| Compound | Symmetry | Case | Method | Remark | Result |
|---|---|---|---|---|---|
| Sb4Se3Te3 | P-1, #2 | Cl_Se (6-fold site), 1 in 9 | LDA | - | substitution energy E_sub -0.59 eV |
| Janus PtSSe | - | 2D form, 1 layer | PBE+D3(BJ) | doubtful | EA 4.06 eV |
| InGaAl2N4 | I-4 | (100) surface, 11.4 Å film | PBEsol | - | ionization energy 4.78 eV |
| lutetium monosulfide | P63/mmc, #194 | (10-10) face, 18.8 Å film | vdW-DF2 | doubtful: it includes the strain energy of another functional's geometry | surface energy σ 0.84 J/m2 |